crystal; space group; case; theory; result
Pb5Mg2Se2Te5; R3m, rhombohedral; -; DFT (r2SCAN); electron effective mass m* 0.24 m_0
SrCuAs; I41md; on the lattice of BaCuAs; DFT-PBEsol; "mean nearest-neighbour (NN) spacing 2.758 Å; mean bond length between the Sr site and its 12 nearest neighbours 3.336 Å"
hafnium zirconium titanium telluride HfZr2TiTe8; P2/m, monoclinic; at 2 GPa; HSE06+D3(BJ); calculated electronic band gap 0.00 eV
Ti2MoSiGe5; C2, monoclinic; -; hybrid DFT (HSE06); V/N 15.0 Å³ per atom
cadmium zinc oxide CdZn3O4; R-3m, rhombohedral; -; DFT-PBEsol; V/N 10.5 Å³ per atom
InGa4P3Sb2; Imm2; on the lattice of InGa4As3Sb2; hybrid DFT (HSE06); calculated electronic band gap 0.46 eV
Ag2HgSiS2Se2; Fmm2, orthorhombic; -; r2SCAN+D3(BJ); directionally averaged hole effective mass (harmonic mean) 0.666 m_0
C2H3AgClN; P2_1/m, monoclinic; at 4.5 GPa; r2SCAN+D3(BJ); electron effective mass m* 1.63 m_0